Computed values

1. 1T-SnSe2 (P-3m1), +4.5% uniaxial strain along [11-20], other dimensions held: PET-OMat-S+D3(BJ) (machine-learned potential) (remark: without LO-TO splitting) top zone-centre optical mode 233 1/cm
2. FePtSi2 (P4/mmm): DFT-r2SCAN (remark: without LO-TO splitting) top zone-centre optical mode 289 1/cm
3. InGa3P3Sb (R3m), on the lattice of InAl3P3Sb: DFT-r2SCAN (remark: without LO-TO splitting) top zone-centre optical mode 362 1/cm
4. SrPtMg2Si (I4mm): PET-OMAD-S (machine-learned potential) (remark: without LO-TO splitting) top zone-centre optical mode 325 1/cm
5. Ge3Si5 (R3m), +1.6% uniaxial strain along [0001]: PET-OMAD-S (machine-learned potential) (remark: without LO-TO splitting) top zone-centre optical mode 480 1/cm
6. Cd2Hg2SeTe3 (P3m1): DFT-PBEsol (remark: without LO-TO splitting) top zone-centre optical mode 166 1/cm
7. ScAgCd2 (Fm-3m), +1.6% biaxial strain in the (111) plane: DFT-HSE06 (remark: without LO-TO splitting) top zone-centre optical mode 207 1/cm
8. ordered AlP0.5As0.5 (Pmn2_1): DFT-PBEsol (remark: without LO-TO splitting) top zone-centre optical mode 426 1/cm
9. CaAuAs (P63mc): PET-OMAD-S (machine-learned potential) (remark: without LO-TO splitting) top zone-centre optical mode 221 1/cm
10. Ca2Pd4SiGeSb2 (Amm2): DFT-PBEsol (remark: without LO-TO splitting) top zone-centre optical mode 316 1/cm
11. β-strontium carbodiimide, at 8 GPa: DFT-PBEsol (remark: without LO-TO splitting) top zone-centre optical mode 2116 1/cm
12. GaAlBAs3 (P3m1): DFT-r2SCAN (remark: without LO-TO splitting) top zone-centre optical mode 634 1/cm
13. MnCo (Pmma), +1% biaxial strain in the (001) plane, other dimensions held: MEAM (force field) (remark: without LO-TO splitting) top zone-centre optical mode 239 1/cm
14. β-magnesium pyrovanadate, -3% biaxial strain in the (010) plane: DFT-PBEsol (remark: without LO-TO splitting) top zone-centre optical mode 1040 1/cm
15. Cs2MoOF5 (I4mm), -3.6% biaxial strain in the (001) plane, other dimensions held: DFT-HSE06 (remark: without LO-TO splitting) top zone-centre optical mode 990 1/cm
16. Cu4SnTe4 (I-42m): DFT-PBEsol (remark: without LO-TO splitting) top zone-centre optical mode 187 1/cm
17. AlSb3S2Se4 (Cm): DFT-r2SCAN (remark: without LO-TO splitting) top zone-centre optical mode 465 1/cm
18. Ag2CdSiSSe3 (Cm): DFT-PBEsol (remark: without LO-TO splitting) top zone-centre optical mode 462 1/cm
19. HfTaC2 (P4/mmm): PET-OMAD-S (machine-learned potential) (remark: without LO-TO splitting) top zone-centre optical mode 633 1/cm
20. Ta4TiVN6 (P-6): MACE-MPA-0 (machine-learned potential) (remark: without LO-TO splitting) top zone-centre optical mode 557 1/cm
21. In2AlGaP3As (Cm), +1% biaxial strain in the (010) plane, other dimensions held: DFT-PBEsol (remark: without LO-TO splitting) top zone-centre optical mode 388 1/cm
22. TiSnPtS6 (R3), -2.4% biaxial strain in the (0001) plane: rVV10 (remark: without LO-TO splitting) top zone-centre optical mode 334 1/cm
23. MgB2GeN4 (I-42m), -1.2% uniaxial strain along [100]: DFT-r2SCAN (remark: without LO-TO splitting) top zone-centre optical mode 942 1/cm
24. AlSiP (P3m1): DFT-PBEsol (remark: without LO-TO splitting) top zone-centre optical mode 492 1/cm